Simulation summary

* Mg2Ga2S5 in P-3m1, -2% biaxial strain in the (0001) plane: rev-vdW-DF2 elastic strain energy 7.689 meV atom⁻¹, ⟨σ<sub>∥</sub>⟩ (tension positive) -3.023 GPa
* AgCu<sub>2</sub>GaTe<sub>4</sub> in I-42m, +2% biaxial strain in the (001) plane, other dimensions held: MACE-MPA-0 (machine-learned potential) elastic strain energy 6.408 meV atom⁻¹, ⟨σ<sub>∥</sub>⟩ (tension positive) 1.711 GPa